Simulation summary

Compound; Symmetry; System; Theory; Result
B2 CoAl; -; under uniaxial strain of +1.5% in the [111] direction; EAM (force field); "total energy per atom referenced to zero strain 2.240 meV atom⁻¹; stress along the uniaxial loading direction (positive for tension) 4.287 GPa"
LaAsTe; Pnma; +3.6% biaxial strain parallel to (001), zero out-of-plane strain; r2SCAN meta-GGA; "total energy per atom referenced to zero strain 31.81 meV atom⁻¹; average in-plane stress (tensile positive) 4.542 GPa"
KNO₃ phase IV; -; (001) biaxial strain, ε = +1%; DFT-LDA; "total energy per atom referenced to zero strain 0.046 meV atom⁻¹; average in-plane stress (tensile positive) 0.370 GPa"
gray selenium (Se); -; (0001) biaxial strain, ε = +0.5%; PBE+D3; "total energy per atom referenced to zero strain 0.083 meV atom⁻¹; average in-plane stress (tensile positive) 0.100 GPa"
corundum-type Ti2O3; R-3c; +1% uniaxial strain along [11-20], other dimensions held; PET-OMat-S (machine-learned potential); "total energy per atom referenced to zero strain 0.953 meV atom⁻¹; stress along the uniaxial loading direction (positive for tension) 2.836 GPa"
LiAgCl2; R-3m; -2% uniaxial strain along [0001]; PET-MAD-S 1.6 (machine-learned potential); "total energy per atom referenced to zero strain 0.962 meV atom⁻¹; stress along the uniaxial loading direction (positive for tension) -0.798 GPa"
ScNbC₂; R3̄m; (0001) biaxial strain, ε = +0.5%; MACE-MPA-0 (machine-learned potential); "total energy per atom referenced to zero strain 0.762 meV atom⁻¹; average in-plane stress (tensile positive) 2.035 GPa"
ordered Hf₀.₇₅Ti₀.₂₅C; Pmmm; (001) biaxial strain, ε = -1%; PET-OMAD-S (machine-learned potential); "total energy per atom referenced to zero strain 3.570 meV atom⁻¹; average in-plane stress (tensile positive) -4.950 GPa"
OsSbSe; P2₁/c; (001) biaxial strain, ε = +0.8%; GGA-PBEsol; "total energy per atom referenced to zero strain 2.490 meV atom⁻¹; average in-plane stress (tensile positive) 2.675 GPa"
Mg₂ZnO₃; P3̄m1; (0001) biaxial strain, ε = +2.4%; GGA-PBEsol; "total energy per atom referenced to zero strain 11.89 meV atom⁻¹; average in-plane stress (tensile positive) 8.069 GPa"
GeCN2O; P21; +0.75% shear strain between [100] and [010]; PET-MAD-S 1.6 (machine-learned potential); "total energy per atom referenced to zero strain 0.204 meV atom⁻¹; σ_shear 0.880 GPa"
AgAu2N; P4/mmm; +0.5% biaxial strain in the (001) plane; GGA-PBEsol; "total energy per atom referenced to zero strain 0.747 meV atom⁻¹; average in-plane stress (tensile positive) 1.364 GPa"
K₂PtSeS; Pmmm; (001) biaxial strain, ε = -0.8%; DFT-LDA; "total energy per atom referenced to zero strain 1.186 meV atom⁻¹; average in-plane stress (tensile positive) -0.954 GPa"
Zn₂Ga₃AlO₈; R3̄m; (0001) biaxial strain, ε = +0.75%; GGA-PBEsol; "total energy per atom referenced to zero strain 1.250 meV atom⁻¹; average in-plane stress (tensile positive) 2.880 GPa"
NaSnN; P6₃mc; under uniaxial strain of -1% in the [0001] direction; GGA-PBEsol; "total energy per atom referenced to zero strain 0.530 meV atom⁻¹; stress along the uniaxial loading direction (positive for tension) -0.876 GPa"
TiRuO3; R3c; +2% uniaxial strain along [0001]; r2SCAN meta-GGA; "total energy per atom referenced to zero strain 1.662 meV atom⁻¹; stress along the uniaxial loading direction (positive for tension) 2.763 GPa"